First-principles data

r2SCAN+U gives MoZnRbF6 in Imma a ΔEf of -2.81 eV per atom.

r2SCAN+rVV10 predicts that AmAl2Se4 in Cccm has a magnetic moment of 1.00 μB/atom.